{"compound": "a-InGaZnO4 obtained at a quenching rate of 3 K ps⁻¹", "system": "O atom (bonded to 1 In and 3 Zn; 3.50 Å from the defect) at an O vacancy (charge 0; the missing O was bonded to 1 In, 1 Ga and 2 Zn; nearest metals Ga at 1.7 Å, Zn at 1.7 Å, In at 2.6 Å, Zn at 2.8 Å and Ga at 3.7 Å)", "method": "LAK on r2SCAN geometries", "remark": "such values missed their lab check; a learned potential made the glass", "¹⁷O C_Q [MHz]": 2.33}